1. YSO (space group No. 64), point defect Cu$_{\mathrm{i}}^{×}$, 36-atom cell: HSE06 calculated E$_{LUMO}$ − E$_{HOMO}$ 0.000 eV
2. stannite copper zinc germanium sulfide (space group No. 121), point defect Sn$_{\mathrm{S}}$, 25% Sn: PBEsol calculated E$_{LUMO}$ − E$_{HOMO}$ 0.000 eV
3. Mg$_{2}$TiIn$_{3}$S$_{8}$ (magnesium titanium indium sulfide) (space group No. 166), point defect Ti$_{\mathrm{Mg}}^{×}$, 28-atom cell: HSE06 calculated E$_{LUMO}$ − E$_{HOMO}$ 0.504 eV, total magnetic moment per cell 4 μ_B, largest atomic spin magnetic moment 1.433 μ_B
4. In2GaBAs4 (space group Pm), Se substituting for As (site 7 of 8), 1 in 16: r2SCAN calculated E$_{LUMO}$ − E$_{HOMO}$ 0.000 eV
5. tetragonal CsZn4P3 (space group P4/mmm), Ge dopant on a P site (8-fold site), substituted fraction x = 1/12: AM05 calculated E$_{LUMO}$ − E$_{HOMO}$ 0.000 eV
6. Se$_{2}$S (space group No. 4), point defect Cl$_{\mathrm{Se}}$ (site 2 of 2), 1 in 24: PBE0 calculated E$_{LUMO}$ − E$_{HOMO}$ 1.650 eV, total magnetic moment per cell 1 μ_B, largest atomic spin magnetic moment 0.341 μ_B
7. SnGe9Si2 (space group Cm), As substituting for Ge (site 4 of 9), 1 in 27: LDA calculated E$_{LUMO}$ − E$_{HOMO}$ 0.000 eV
8. HfPdSi (hafnium palladium silicide) (space group No. 62), point defect Ni$_{\mathrm{Pd}}$, 12.5% Ni: mBEEF calculated E$_{LUMO}$ − E$_{HOMO}$ 0.000 eV
9. In$_{3}$NP$_{2}$ (space group No. 8), point defect V$_{\mathrm{N}}^{×}$ (site 1 of 2), 36-atom cell: r2SCAN+rVV10 calculated E$_{LUMO}$ − E$_{HOMO}$ 0.000 eV
10. Au$_{3}$SnP$_{7}$ (gold tin phosphide) (space group No. 11): PBEsol calculated E$_{LUMO}$ − E$_{HOMO}$ 0.000 eV
11. ordered PbS$_{0.25}$Se$_{0.75}$ (space group No. 44), point defect Ga$_{\mathrm{Pb}}$ (site 2 of 3), 1 in 16: LDA calculated E$_{LUMO}$ − E$_{HOMO}$ 0.000 eV
12. manganese sulfide (space group No. 36), point defect N$_{\mathrm{S}}$, 1 in 16: optPBE-vdW calculated E$_{LUMO}$ − E$_{HOMO}$ 0.000 eV
13. Al$_{5}$InP$_{4}$As$_{2}$ (space group No. 6), point defect V$_{\mathrm{P}}^{×}$ (site 2 of 4), 24-atom cell: PBEsol calculated E$_{LUMO}$ − E$_{HOMO}$ 0.000 eV
14. CoC$_{4}$N$_{2}$H$_{4}$Cl$_{2}$, point defect N$_{\mathrm{C}}^{×}$ in a sheet, 26-atom cell: PBEsol (remark: doubtful) calculated E$_{LUMO}$ − E$_{HOMO}$ 0.124 eV
15. NaCl-type tin selenide, point defect Si$_{\mathrm{Se}}$, 1 in 16: SOGGA calculated E$_{LUMO}$ − E$_{HOMO}$ 0.000 eV
16. PbFAt, point defect Sb$_{\mathrm{Pb}}$ in a sheet, 1 in 8: PBEsol calculated E$_{LUMO}$ − E$_{HOMO}$ 0.284 eV
17. ordered HgSe$_{0.5}$Te$_{0.5}$ (space group No. 160), point defect Cd$_{\mathrm{Hg}}$ (next to 4 Te), 1 in 16: HSE06 calculated E$_{LUMO}$ − E$_{HOMO}$ 0.000 eV
18. ordered Cd$_{0.125}$Zn$_{0.875}$S$_{0.75}$Se$_{0.25}$ (space group No. 8), point defect As$_{\mathrm{S}}$ (site 1 of 6), 1 in 12: LDA calculated E$_{LUMO}$ − E$_{HOMO}$ 0.000 eV
19. Ba3Al2Sn3 (space group P21/m), neutral Sn-on-Al antisite, 32-atom cell: r2SCAN calculated E$_{LUMO}$ − E$_{HOMO}$ 0.000 eV
20. WMoSe4 (space group P-6m2), Nb substituting for W, 1 in 4: rVV10 calculated E$_{LUMO}$ − E$_{HOMO}$ 0.000 eV
21. Pb2CdSnS4 (space group Pmm2), neutral Sn-on-Pb antisite (site 2 of 2), 32-atom cell: MS-PBEl calculated E$_{LUMO}$ − E$_{HOMO}$ 0.000 eV
22. Cu2CdSnTe4 (space group I-42m), Mn substituting for Cd, 1 in 4: HSEsol calculated E$_{LUMO}$ − E$_{HOMO}$ 0.687 eV, total magnetic moment per cell 5 μ_B, largest atomic spin magnetic moment 4.595 μ_B
23. CdSn$_{4}$Se$_{5}$ (cadmium tin selenide) (space group No. 79), point defect Cd$_{\mathrm{Se}}^{×}$ (next to 2 Cd and 4 Sn), 30-atom cell: rev-vdW-DF2 calculated E$_{LUMO}$ − E$_{HOMO}$ 0.000 eV
24. AcFePb2O6 (space group R3), Ga substituting for Pb (site 2 of 2), 1 in 6: optB88-vdW (remark: doubtful: the moment doesn't fit the electron count, so bands are partly filled on this k-mesh) calculated E$_{LUMO}$ − E$_{HOMO}$ 0.000 eV